First-principles data

Crystal, Symmetry, System, Theory, Remark, Result
clean (10-10) facet of AlN, -, "ordered monolayer of the thiol C4H10S (R-SH → RS* + H*, R = butyl, H* on a surface anion), 2.59 × 10¹⁴ molecules/cm², 2 per cell", optB88-vdW on rev-vdW-DF2 geometries, this kind of calculation missed its lab check; such changes were mostly too negative, "work function change upon coating (vacuum level shift, no band bending) -0.83 eV"
tetragonal BaTiO3, P4mm, Ag on Ba's site, DD-RSH-CAM, the perfect host is probably unstable at 0 K; this method missed its lab check, q_max (stable charge states) 1 e; lowest stable charge state -1 e
hydrolytic cleavage of the silicon–germanium bond of the SiGe model compound Si(OH)3-GeH3 facilitated by aqueous H3PO4, -, "associative attack at 1 molar etchant, with 3 more water molecules included explicitly", PBE0-D3(BJ)/SMD//B3LYP-D4, this method missed its lab check, G(product complex) − G(separated reactants) at 25 °C -60.7 kJ mol⁻¹
Ge(100)-(2×1) slab with one OH at the same end of every dimer in a row and one H at the opposite end, -, "Si atom (in HISi; bonded to H and I, and to 2 O of the surface) of reacted SiH2I2 (split into H3IO2Si (with H2O2 from the slab, with no bond to the surface), H (on Ge) and I (on Ge)), surface concentration Γ = 0.78 nm⁻²", PBEsol ΔSCF on r2SCAN+rVV10 geometries, "its lab check passed, but had no case like this; other products may be lower", "Si 2p3/2 core ionization energy (relative to the vacuum level of the surface with no adsorbate, calibrated using one experimental peak) 106.66 eV"
interstitial oxygen in amorphous indium gallium zinc oxide (In:Ga:Zn = 1:4:1), -, "site that relaxes to a peroxide ion in charge state 0, with one O bonded to Ga at 1.94 Å and In at 2.22 Å and the second O to two Ga at 1.93 and 2.27 Å, E_F = E_CBM, μ referenced to ½O2", DD-PBE0, "a learned potential made the glass; not checked against measurements, and a related check on crystals missed; one site in one model", formation energy at charge 0 1.29 eV; formation energy at charge -2 -3.10 eV
4H-SiC, P63mc, "Be_Si–B_C, 4H host, Si-sublattice h site and C-sublattice k site, -2 charge state, spin-1/2, near-Cs symmetry", PBEsol on HSE06 geometries, -, spin population summed over all B atoms 0.44 electrons; spin population summed over all Be atoms 0.15 electrons; spin population summed over all C atoms 0.28 electrons; spin population summed over all Si atoms 0.13 electrons
SiH3N(CH3)2 on Si-terminated tetragonal WSi2(112) with 4.0 N(CH3)2 nm⁻² preadsorbed, -, in-plane cell area 1.24 nm², optB88-vdW//rev-vdW-DF2, the same calculation in rev-vdW-DF2 missed its lab check on clean surfaces; it binds differently on the clean surface, shift in adsorption energy vs. the clean surface (positive if weaker) 0.81 eV
gaseous MoO2(OMe)2, -, name: dimethoxodioxomolybdenum, binary-encounter-Bethe (BEB) theory on G0W0 levels//ωB97X-D3(BJ), not checked against measurements, total electron impact ionisation cross-section at 12 eV 0.217 Å²; total electron impact ionisation cross-section at 15 eV 1.57 Å²; total electron impact ionisation cross-section at 20 eV 4.92 Å²; total electron impact ionisation cross-section at 30 eV 10.1 Å²; total electron impact ionisation cross-section at 50 eV 15.0 Å²; total electron impact ionisation cross-section at 70 eV 16.6 Å²
Ti2AlN, P63/mmc, V migration by the interstitial mechanism, RPBE on r2SCAN geometries, not checked against measurements, "migration barrier within the (001) plane 0.37 eV; upper bound on the 3D migration barrier 5.19 eV; formation energy of the highest transition state for V migration, referenced to bulk V 3.47 eV"
amorphous In-Ga-O with In:Ga = 2:1, -, "O atom (bonded to 4 In; 3.15 Å from the defect) at interstitial H (charge -1; as a hydroxyl; nearest metals Ga at 2.3 Å, In at 2.4 Å, In at 2.5 Å, In at 2.7 Å and In at 2.8 Å)", LAK on r2SCAN geometries, "such values missed their lab check; a learned potential made the glass; it may ionize in a larger cell; metals trap two of the electrons, and in HSE06 such forms are almost never as stable as charge +1", ¹⁷O quadrupolar coupling constant C_Q 1.42 MHz
the aqueous oxidation of the Si-Si bond of Si(SiH3)(OH)2-SiH3 (a cluster model of silicon) by HO2⁻, -, "4 further explicit waters, etchant at 1 mol/L, multistep oxidation", ωB97M-V/C-PCM//B3LYP-D4, this method missed its lab check; the change with temperature is unreliable, log10 of the pseudo-first-order Eyring rate constant per bond in s⁻¹ at 80 °C and 1 mol/L etchant 8.5
hydroxylated m-HfO2(-111) (2.3 terminal OH and 2.3 μ-OH per nm²), -, "band of the bend of OH bonded to two Hf (the higher in wavenumber of 2 such; 2 modes per cell) at the reacting site after the step O-H* + MoOCl4 → O-MoOCl3* + HCl, in-plane cell area of 1.3 nm²", r2SCAN+rVV10, "such values missed their lab check in r2SCAN+rVV10; other bonds also changed, which the equation doesn't show; the product may have lower forms", intensity-weighted centroid of the harmonic frequencies 978 cm-1; harmonic frequency with H replaced by D 718 cm-1
interstitial O near the interface of SiO2 on the polar faces of 4H-SiC, -, "4.9 Å into the 4H-SiC from interface 2, the C face, (000-1), of 4H-SiC against SiO2, bonded to 1 C + 2 Si at charge +2, bonded to 3 Si at charge -2", HSE06, one site in one model; this method missed its lab check; includes rebonding, vertical (+1 → 0) level relative to the valence band maximum of 4H-SiC 2.07 eV; Franck-Condon shift in the final state of the +1 → 0 charge transition 1.93 eV; ΔQ (+1/0) 9.8 amu^½ Å
short-circuited VN(111)/Hf0.5Zr0.5O2(001)/VN(111) capacitor with a polar Pca2_1 film and V-terminated electrodes, -, "single-domain ordered-alloy slab with 8 cation planes, rock-salt-structured VN strained to match it, abrupt contacts, P = 0 for cubic fluorite", spin-polarized r2SCAN+rVV10 on geometries relaxed without spin, the same calculation in r2SCAN+rVV10 missed its lab check; includes any change in the interface's bonding, electron barrier change ΔΦ_n upon polarization switching (away from the electrode minus toward it) -0.50 eV
the first intermediate in the aqueous cleavage of the Ti-O bond of Ti(OH)3-OTi(OH)3 (a cluster model of TiO2) by H3PO4, -, "1 further explicit water, etchant at 1 mol/L, a path on which the metal first binds the new group; at this point: with the bond whole and a new group other than water on the metal", ωB97M-V/SMD//B3LYP-D4, -, Wiberg bond index of the Ti–O bond to the leaving group 0.79; partial charge on the central Ti from IAO population analysis 1.47 e; IAO atomic charge on the departing O atom -0.73 e
GaSb, -, "N_Sb, charge state q = 0", r2SCAN, -, N–Ga distance to the 4 nearest Ga neighbors 2.09 Å; radial force constant k_r between N and each of its 4 nearest Ga neighbours 3.2 eV/Å²
MgZn3Se4, P-43m, "Sc_Zn, atomically ordered alloy", r2SCAN, -, no. of unpaired electrons for defect charge +1 0.0; no. of unpaired electrons for defect charge 0 1
amorphous InGaZnO_x (In/Ga/Zn molar ratio 3/1/2), -, "Zn atom (bonded to 4 O; 3.00 Å from the defect) at an O vacancy with one H 2.3 Å away (charge -1; as H on metal; the missing O was bonded to 3 In and 1 Ga; the metals nearest to the vacant site are Ga at 1.8 Å, In at 2.1 Å, In at 2.3 Å, In at 2.7 Å and Zn at 3.0 Å)", HSE06 on r2SCAN geometries, "such values missed their lab check; a learned potential made the glass; the structure isn't a minimum in HSE06; it may ionize in a larger cell; metals trap two of the electrons, and in HSE06 such forms are almost never as stable as charge +1", ⁶⁷Zn NMR quadrupolar coupling parameter C_Q 27.9 MHz
monoclinic Ga2O3, -, "N_O–Li_Ga, charge +3, on the O site with 3 Ga at 1.84 to 1.94 Å and the Ga site with 4 O at 1.84 to 1.87 Å, atom: N with 2 O at 1.24 to 1.27 Å, 1 Ga at 2.20 Å and 1 Li at 2.36 Å, part of the defect", r2SCAN, -, ground-state partial charge on nitrogen from Bader analysis 0.49 e
amorphous In-Ga-O with In:Ga = 3:1, -, "In atom (bonded to 6 O; 3.39 Å from the defect) at an O vacancy holding two H (charge 0; as two H on metals; the missing O was bonded to 3 In and 1 Ga; nearest metals Ga at 2.1 Å, In at 2.2 Å, In at 2.2 Å, In at 2.3 Å and In at 3.6 Å)", r2SCAN, "such values missed their lab check, which had only other elements; a learned potential made the glass", ¹¹⁵In quadrupolar coupling constant C_Q 241 MHz; η (EFG) 0.54
cubic Sc2O3, Ia-3, "Be_Sc, Wyckoff position 24d, coordinated by 6 O at an average distance of 2.12 Å", r2SCAN with HSE06 band edges, this method missed its lab check, q_max (stable charge states) 3 e; lowest stable charge state -1 e
amorphous In-Ga-Zn oxide (In:Ga:Zn = 10:1:1), -, "O atom (bonded to 3 In and 1 Ga at 2.07 to 2.18 Å), defect-free, quenched sample 5", r2SCAN with semicore states, such values missed their lab check; a learned potential made the glass, ¹⁷O quadrupolar coupling constant C_Q 3.05 MHz
OH-terminated α-Al2O3(0001) with 15.3 bridging OH nm⁻², -, "gain peak (mostly the O-H stretch of hydrogen-bonded OH bonded to two Al; the higher in wavenumber of 2 such) in the infrared difference spectrum (after less before, reacting groups only, field normal to the surface, 20 cm-1 line width) of the step O-H* + (O)2MoF4* → (O)3MoF3* + HF (earlier: MoF6 binds at O-H and loses F as HF, then the grafted group loses F as HF to another O-H), in-plane cell area of 1.4 nm²", r2SCAN+rVV10, such values missed their lab check in r2SCAN+rVV10; the product may have lower forms, harm. freq. 3604 cm-1
bare (111)-oriented Al, -, "band of the antisymmetric C-H stretch of CH3 bonded to N (2 modes per cell) at the reacting site after the step SiMe3(NMe2) → SiMe3* + NMe2*, in-plane cell area of 1.1 nm²", rev-vdW-DF2, not checked against measurements; the product may have lower forms, absolute IR intensity A per cell (E-field perpendicular to the surface) 11 km/mol
amorphous Si3N4 surface with 4.3 F/nm² and 4.3 NH/nm², -, "etch step H(g) → H (on the site's neighbour N), with none of the surface's bonds parted (the first reaction of H• near the Si-N back bond (to *NH) of (*N)2(*NH)SiF), near the site: one N that starts bonded to H at 1.01, Si at 1.69 and Si at 1.71 Å, 1.16 nm² cell", transition-state theory on HSE06-D3(BJ)//r2SCAN+rVV10, "this method missed its lab check on barriers; another bond may react more easily; its edge-sharing tetrahedra may be unusually reactive; one patch of a glass that a learned potential made; one site of one small amorphous model; semilocal DFT tends to lower or remove radicals' barriers; the surface is metastable, as it has a lower form", log10(r/s⁻¹) for barrier crossing per vacant site from the gas at 1 Torr and 25 °C -9.9; log10(r/s⁻¹) for barrier crossing per vacant site from the gas at 1 Torr and 250 °C -3.6; log10(r/s⁻¹) for barrier crossing per vacant site from the gas at 1 Torr and 600 °C -0.3
IrSi, Pnma, "diffusion of interstitial tin, cell setting with b < a < c", r2SCAN, -, Bader atomic charge of tin in the transition-state configuration 0.88 e; m_Sn at the TS 0 μB; relaxation volume at the saddle point 24.9 Å3; closest Sn-Ir contact in the saddle-point configuration 2.49 Å; closest Sn-Si contact in the saddle-point configuration 2.61 Å
V_O–N complex near the a-HfO2/a-SiO2 interface, -, "depth in a-HfO2 = 1.2 Å, relative to interface 1", HSE06, one site in one model, "total spin moment in charge state -1 0.00 μB; shortest bond length of the N atom, to Hf, charge state -1 2.008 Å; IAO charge of the N atom, charge state -1 -0.90 e"
aqueous Si–N bond cleavage in Si(OH)3-NH2 (Si3N4 cluster model) by H2O with the assistance of H2SO4, -, associative route in 1 M pre-associated etchant with 3 extra explicit solvent waters, ωB97M-V/SMD//B3LYP-D4, this method missed its lab check, Gibbs free energy of association of the separated reactants into the reactant complex at 25 °C -24.2 kJ mol⁻¹
SiH2OC(CF3)(CHC(CF3)(O)) surface species on Rh(100), -, -, r2SCAN+rVV10//rev-vdW-DF2, "the same calculation in rev-vdW-DF2 missed its lab check; some starts fell apart, so it may be short-lived", "formation energy with gas-phase H2O, CH4, SiH4, HF and H2 molecules as reference 6.26 eV"
bare GaN(10-10), -, "reaction Zn(C2H5)2(g) → ZnC2H5* + C2H5* (dissociative adsorption; ZnC2H5 goes to the N atom and C2H5 to the Ga atom) at two top atoms that face each other across a trough (bare Ga and bare N), A = 1.32 nm² per surface cell", HSE06-D3(BJ)//r2SCAN+rVV10, not checked against measurements, E(product) − E(separated reactants) -2.36 eV
ZrO2 (polar orthorhombic Pca2₁) doped with Tm on 6.25% of the cation sublattice and charge-balanced by vacancies on 1.56% of O sites, -, "fully relaxed Zr30Tm2O63 supercell, one special quasi-random structure", HSE06, not checked against measurements, "B_H 204 GPa; Hill average of the shear modulus, μ_H 100 GPa"
amorphous In2O3 (a-In2O3), -, "O atom (bonded to 4 In; 2.85 Å from the defect) at interstitial H (charge -1; as a hydroxyl; nearest metals In at 2.4 Å, In at 2.5 Å, In at 2.7 Å, In at 2.9 Å and In at 2.9 Å)", r2SCAN, "such values missed their lab check; a learned potential made the glass; it may ionize in a larger cell; metals trap two of the electrons, and in HSE06 such forms are almost never as stable as charge +1; includes a lasting rearrangement of the glass", ¹⁷O quadrupolar coupling constant C_Q 2.35 MHz; η (EFG) 0.31